P-4m2 AlInP2(100) [zincblende (110)] on P-4m2 InGaP2(100) [zincblende (110)] by r2SCAN+rVV10 with HSE06 band edges (remark: not checked against measurements) => valence band offset (AlInP$_2$ relative to InGaP$_2$) -0.29 eV, conduction band offset (AlInP$_2$ relative to InGaP$_2$) 0.12 eV